VCo3Ga2 (Cmmm)
functional: DFT (r2SCAN)
volume: 11.7 Å³/atom